First-principles data

Fe$_6$Sn$_6$Zr (0001) surface in P6/mmm, No. 191 / r2SCAN meta-GGA (remark: on (0001), C nearest to Sn, O to Fe) / r2SCAN E$_{act}$ for surface dissociation of CO$_2$ (gas-phase initial state): 1.091 eV
Ni3ZnB2 in C2/m, (001) surface / r2SCAN meta-GGA (remark: on (001), C next to Ni, O to Zn) / r2SCAN E$_{act}$ for surface dissociation of CO$_2$ (gas-phase initial state): 0.228 eV